Within B3LYP-D4/C-PCM with no outer waters, the water-solvated [Pb(H$_{3}$SiO$_{4}$)$_{2}$(H$_{2}$O)$_{2}$] complex (distorted seesaw, singlet, ligand bound by 2 O, protonated at O ×6; ligand, in any protonation state: silicate) is found to have a min. Pb–O bond length (ligand O) of 2.261 Å, a longest bond length from Pb to the ligand's O of 2.306 Å, a shortest Pb–OH2 bond length of 2.632 Å and a maximum Pb–O distance to coordinated water of 2.826 Å. a free-standing (100) film of 4 cation layers cut from polar orthorhombic (Pca21) HfO2 (polar axis c, with 2 H2O taken up on each face per 25 Å² cell) was studied in HSE06 on r²SCAN+rVV10 geometries (remark: the same calculation in r2SCAN+rVV10 missed its lab check), where its surface energy (mean of both faces, relative to the crystal and free H2O at 0 K) equals 0.02 J/m2. A Ga atom (bonded to 6 O; 3.85 Å from the defect) at interstitial H (charge -1; as H on metal; nearest metals In at 1.8 Å, In at 2.1 Å, In at 2.3 Å, In at 2.8 Å and In at 3.5 Å) in amorphous In-Ga-O with In:Ga = 3:1 was studied in r2SCAN (remark: such values missed their lab check; a learned potential made the glass; usually not the lowest form at this charge), where its nuclear quadrupole coupling constant C_Q of ⁷¹Ga equals 10.9 MHz and its quadrupole asymmetry parameter η equals 0.52. a single interstitial Y atom in a-ZrO$_{2}$ (defect charge +3, ensemble average over cells) was studied in r2SCAN (remark: a learned potential made the glass), where its Bader charge of Y at the start of migration equals 2.25 e, its total spin moment at the initial state (IS) of the hop equals 0.0 μB, its first-neighbor distance of Y at the starting point of the migration path equals 2.20 Å and its initial-state strain energy of the glass matrix for migration equals 3.90 eV.